First-principles data

(310)-oriented ordered Mg0.75Zn0.25O surface (Pm-3m), top layer MgZnO2, then Mg2O2, from the bulk band edges
functional: DFT-r2SCAN
ionization energy: 4.80 eV